{"formula": "hydroxylated monoclinic HfO2(-111), with 2.3 terminal OH and 2.3 bridging OH per nm²", "case": "Hf atom (in C3H9HfO3; bonded to 3 O, and to 2 O of the surface) of the adsorbed product of the step O-H* + Hf(OMe)4 → O-Hf(OMe)3* + MeOH, coverage 0.76 per nm²", "xc": "PBEsol ΔSCF on r2SCAN+rVV10 geometries", "remark": "not checked against measurements; the product may have lower forms; less sure for a transition metal in a compound", "core-level Hf 4f7/2 binding-energy shift (relative to Hf bonded to 4 O in gaseous Hf(OMe)4) [eV]": -0.22}
{"formula": "SiO2(101) (α-cristobalite, single SiOH: 4.9 nm⁻²)", "case": "Hf atom (in C7H11HfN; bonded to N and 5 C, and to 2 O of the surface) of the adsorbed product of the step O-Hf(C5H5)(NMe2)2* + H → O-Hf(C5H5)(NMe2)* + HNMe2 (earlier: HfCp(NMe2)3 binds at O-H and loses NMe2 as HNMe2), adsorbed at an areal density of 0.61/nm²", "xc": "r2SCAN ΔSCF on r2SCAN+rVV10 geometries", "remark": "not checked against measurements; the product may have lower forms; about the mean of a spin-split line; less sure for a transition metal in a compound", "binding-energy shift of the Hf 4f7/2 photoemission line relative to the Hf site bonded to 3 N and 5 C in the gas-phase HfCp(NMe2)3 precursor [eV]": 0.28, "initial-state part of the Hf 4f7/2 shift (relative to Hf bonded to 3 N and 5 C in gaseous HfCp(NMe2)3) [eV]": 0.69, "final-state (screening) part of the Hf 4f7/2 shift (relative to Hf bonded to 3 N and 5 C in gaseous HfCp(NMe2)3) [eV]": -0.41}